r2SCAN gives Sc2CoCuSn2 (space group P3m1) a N(EF) of 0.46 per eV per atom.
r2SCAN gives RuZrMgSc (space group No. 99) a N(EF) of 0.45 per eV per atom.